crystal & case & method & remark & log10 of the uptake rate ratio of W(110) to Si3N4 at 150 °C & log10 of the uptake rate ratio of W(110) to Si3N4 at 250 °C & log10 of the uptake rate ratio of W(110) to Si3N4 at 350 °C \\
\hline
bare W(110) vs. amorphous Si3N4 (4.3 nm⁻² NH2, 4.3 nm⁻² NH) & initial uptake of (tert-butylimido)tris(dimethylamido)tantalum with no inhibitor, precursor at 10 Pa & transition-state theory on r²SCAN+rVV10 (no better than guessing on published processes) & this method missed its lab check on sticking probabilities; first steps on ideal surfaces, not a film's selectivity; one patch of a glass that a learned potential made; the slab has a lower form; this approach missed its lab check on selectivity; uptake on W(110) may be too high & 1.1 & 2.5 & 3.4 \\